Simulation summary

Formula  System  Functional  Remark  log10 of the ratio of the uptake rate on Cu(111) to that on HfO2 at 150 °C  log10 of the ratio of the uptake rate on Cu(111) to that on HfO2 at 250 °C
clean (111) surface of copper in comparison with amorphous HfO2 bearing 6.7 OH per square nanometer  initial uptake of tetrakis(tert-butoxo)hafnium after the inhibitor 3-hexyne (100 Pa; a full layer wherever it stays), precursor gas at 10 Pa  transition-state theory on rev-vdW-DF2//r2SCAN+rVV10 (no better than guessing on published processes)  this method missed its lab check on sticking probabilities; first steps on ideal surfaces, not a film's selectivity; one patch of a glass that a learned potential made; this approach missed its lab check on selectivity; uptake on Cu(111) is rough  -5.1  -25.0